Simulation summary

formula	space group	functional	result
PdCa2Si2	P4/mbm	r2SCAN meta-GGA	free-carrier plasma frequency 2.74 eV; RMS Fermi velocity 5.36 ×10⁵ m/s; product of electrical resistivity ρ and carrier mean free path λ 37.4 ×10⁻¹⁶ Ω m²; ω_p,min 1.74 eV; ħω_p (max) 3.13 eV; ρλ along the most favorable axis 30.1 ×10⁻¹⁶ Ω m²
CdAu2Ce	Fm-3m	r2SCAN meta-GGA	free-carrier plasma frequency 5.51 eV; RMS Fermi velocity 5.62 ×10⁵ m/s; product of electrical resistivity ρ and carrier mean free path λ 10.2 ×10⁻¹⁶ Ω m²; spin polarisation of the current -21 %
Pd7Ge2Bi	I4/mmm	r2SCAN meta-GGA	free-carrier plasma frequency 4.76 eV; RMS Fermi velocity 6.17 ×10⁵ m/s; product of electrical resistivity ρ and carrier mean free path λ 14.2 ×10⁻¹⁶ Ω m²; ω_p,min 4.35 eV; ħω_p (max) 4.95 eV; ρλ along the most favorable axis 13.2 ×10⁻¹⁶ Ω m²
Nb2Ti3Si4	P21/c	r2SCAN meta-GGA	free-carrier plasma frequency 1.87 eV; RMS Fermi velocity 3.14 ×10⁵ m/s; product of electrical resistivity ρ and carrier mean free path λ 47.1 ×10⁻¹⁶ Ω m²; ω_p,min 1.77 eV; ħω_p (max) 1.98 eV; ρλ along the most favorable axis 42.2 ×10⁻¹⁶ Ω m²